{"compound": "Zr4PbC3", "space_group": "P63/mmc, No. 194", "method": "r²SCAN", "elastic shear modulus [GPa]": 109, "Young's modulus E [GPa]": 268}
{"compound": "Ba2LuH3O2", "space_group": "Cccm, No. 66", "method": "r²SCAN", "E_hull (compound itself excluded from the hull) [meV per atom]": 25}